Calculated properties

mBJ gives LiSc(CN2)2 in P2/m a computed TB-mBJ bandgap of 2.62 eV.